DFT results

At the r2SCAN level, the (11-20) surface plane of KNaTeBr6 [P312, trigonal] (14.7-Å-thick slab) shows an ionization energy of 6.30 eV.